* Y5Ru2O12 [C2/m]: SevenNet-l3i5 (machine-learned potential) ΔHf -2.69 eV/atom
* NiCoMo₂ [I4/mmm]: r2SCAN ΔHf 0.07 eV/atom
* GaMnLa₃S₇ [P6₃]: HSE06 (remark: not the ground state) ΔHf -1.93 eV/atom
* Mo₂W₃V₃ [Immm]: PET-OMat-S (machine-learned potential) ΔHf -0.09 eV/atom